Computed values

DFT-r2SCAN run on ZnWN2 (space group P63/mmc) finished: mass density = 11.71 g/cm3, E_hull (compound itself excluded from the hull) = 35 meV/atom, crystal binding energy relative to isolated atoms = 5.17 eV/atom
DFT-r2SCAN run on YMnTl (space group P-62m) finished: mass density = 8.10 g/cm3, E_hull (compound itself excluded from the hull) = 37 meV/atom, crystal binding energy relative to isolated atoms = 3.44 eV/atom, DOS(E_F) = 0.19 per eV per atom
r2SCAN+rVV10 run on GdClF (space group R3m) finished: mass density = 5.89 g/cm3, E_hull (compound itself excluded from the hull) = 194 meV/atom, crystal binding energy relative to isolated atoms = 5.17 eV/atom
DFT-r2SCAN run on ScAlSi2 (space group P-3m1) finished: mass density = 2.99 g/cm3, E_hull (compound itself excluded from the hull) = 108 meV/atom, crystal binding energy relative to isolated atoms = 4.60 eV/atom, DOS(E_F) = 0.25 per eV per atom
DFT-r2SCAN run on NaNbS2 (space group P63/mmc) finished: mass density = 4.18 g/cm3, E_hull (compound itself excluded from the hull) = -53 meV/atom, crystal binding energy relative to isolated atoms = 4.79 eV/atom
r2SCAN+U+rVV10 run on RbVO2 (space group I-42d) finished: mass density = 4.20 g/cm3, E_hull (compound itself excluded from the hull) = 98 meV/atom
DFT-PBE run on Li2CuSi (space group F-43m) finished: mass density = 3.52 g/cm3, E_hull (compound itself excluded from the hull) = -25 meV/atom, crystal binding energy relative to isolated atoms = 3.11 eV/atom, DOS(E_F) = 0.26 per eV per atom
r2SCAN+U run on Ag2Cr3O10 (space group P1) finished: mass density = 3.83 g/cm3, E_hull (compound itself excluded from the hull) = 28 meV/atom
DFT-r2SCAN run on ordered Na0.5Li1.5PtBi (space group Pmm2) finished: mass density = 9.74 g/cm3, crystal binding energy relative to isolated atoms = 3.21 eV/atom, DOS(E_F) = 0.33 per eV per atom
r2SCAN+rVV10 run on Na3GaF6 (space group R-3) finished: mass density = 3.42 g/cm3, crystal binding energy relative to isolated atoms = 4.22 eV/atom
DFT-r2SCAN run on ReCoNi4 (space group P-6) finished: mass density = 11.92 g/cm3, crystal binding energy relative to isolated atoms = 5.08 eV/atom, DOS(E_F) = 0.89 per eV per atom
DFT-r2SCAN run on LiCaMn6O8 (space group Fm-3m) finished: mass density = 4.94 g/cm3, E_hull (compound itself excluded from the hull) = 76 meV/atom, crystal binding energy relative to isolated atoms = 4.92 eV/atom, DOS(E_F) = 0.21 per eV per atom
DFT-r2SCAN run on YOI (space group P4/nmm) finished: mass density = 5.20 g/cm3, E_hull (compound itself excluded from the hull) = -105 meV/atom, crystal binding energy relative to isolated atoms = 5.74 eV/atom
DFT-PBE run on K2LiAlH6 (space group Fm-3m) finished: mass density = 1.63 g/cm3, E_hull (compound itself excluded from the hull) = 9 meV/atom, crystal binding energy relative to isolated atoms = 2.31 eV/atom [experimental value: K2LiAlH6 (R-3m): density 1.571 g/cm³]
DFT-PBE run on YPt2Al (space group Fm-3m) finished: mass density = 11.52 g/cm3, crystal binding energy relative to isolated atoms = 5.66 eV/atom, DOS(E_F) = 0.47 per eV per atom
DFT-r2SCAN run on Fr3AuSn4 (space group Pmmn) finished: mass density = 6.09 g/cm3, E_hull (compound itself excluded from the hull) = -43 meV/atom
r2SCAN+D4 run on HgI2 (space group P42/mnm) finished: mass density = 6.00 g/cm3 [experimental value: HgI2 (P42/nmc): density 6270 kg/m³, or 6.27 g/cm³]
DFT-r2SCAN run on LiO3 (space group I41md) finished: mass density = 1.14 g/cm3, crystal binding energy relative to isolated atoms = 3.14 eV/atom
r2SCAN+D4 run on orthorhombic BiSbSe3 (space group Pnma) finished: mass density = 6.67 g/cm3, E_hull (compound itself excluded from the hull) = 6 meV/atom
DFT-PBE run on Hf7O8N4 (space group P-1) finished: mass density = 10.15 g/cm3, E_hull (compound itself excluded from the hull) = 42 meV/atom, crystal binding energy relative to isolated atoms = 7.54 eV/atom
r2SCAN+rVV10 run on 1T-MnO2 (space group P-3m1) finished: mass density = 4.64 g/cm3, crystal binding energy relative to isolated atoms = 5.04 eV/atom [experimental value: MnO2 (phase not stated): density 5.03 g/cm³ (synthetic), cohesive energy 1299.1 kJ/mol (298.15 K, atomisation enthalpy at 298 K)]
r2SCAN+rVV10 run on Li10Tl2S7 (space group R3m) finished: mass density = 3.41 g/cm3, E_hull (compound itself excluded from the hull) = 21 meV/atom, crystal binding energy relative to isolated atoms = 3.48 eV/atom
DFT-r2SCAN run on Co3O4 (space group Imma) finished: mass density = 6.13 g/cm3, E_hull (compound itself excluded from the hull) = 84 meV/atom, crystal binding energy relative to isolated atoms = 4.93 eV/atom [experimental value: Co3O4 (Fd-3m): cohesive energy 3162 kJ/mol, or 4.682 eV per atom (standard enthalpy of atomisation at 298 K); Co3O4 (spinel, Fd-3m): density 6.07 g/cm³]
DFT-PBE run on Mg2CuAlGe2 (space group P-4m2) finished: mass density = 4.40 g/cm3, E_hull (compound itself excluded from the hull) = 71 meV/atom, crystal binding energy relative to isolated atoms = 3.04 eV/atom, DOS(E_F) = 0.30 per eV per atom
DFT-r2SCAN run on SrGa2 (space group P6/mmm) finished: mass density = 4.90 g/cm3, E_hull (compound itself excluded from the hull) = -55 meV/atom, crystal binding energy relative to isolated atoms = 3.09 eV/atom, DOS(E_F) = 0.38 per eV per atom
DFT-PBE run on LiTa2Os5B2 (space group P4/mbm) finished: mass density = 17.34 g/cm3, E_hull (compound itself excluded from the hull) = 90 meV/atom, crystal binding energy relative to isolated atoms = 7.48 eV/atom, DOS(E_F) = 0.55 per eV per atom
r2SCAN+rVV10 run on Cs2Tl3I5Br2 (space group P4/mmm) finished: mass density = 5.17 g/cm3, E_hull (compound itself excluded from the hull) = 30 meV/atom, crystal binding energy relative to isolated atoms = 2.60 eV/atom
DFT-r2SCAN run on Th2Cu2ZnGe (space group Pmn21) finished: mass density = 9.75 g/cm3, crystal binding energy relative to isolated atoms = 4.59 eV/atom, DOS(E_F) = 0.522 per eV per atom
DFT-PBE run on TiV2B (space group Cmcm) finished: mass density = 5.50 g/cm3, E_hull (compound itself excluded from the hull) = 77 meV/atom, crystal binding energy relative to isolated atoms = 5.96 eV/atom, DOS(E_F) = 1.15 per eV per atom
r2SCAN+U run on double perovskite NiMn2ReO6 finished: mass density = 7.13 g/cm3, E_hull (compound itself excluded from the hull) = 43 meV/atom
DFT-r2SCAN run on Sr2NiO3 (space group Cmcm) finished: mass density = 4.70 g/cm3, E_hull (compound itself excluded from the hull) = 259 meV/atom, crystal binding energy relative to isolated atoms = 4.93 eV/atom
DFT-r2SCAN run on RbYbLuF6 (space group I4mm) finished: mass density = 6.50 g/cm3, E_hull (compound itself excluded from the hull) = 73 meV/atom, crystal binding energy relative to isolated atoms = 5.25 eV/atom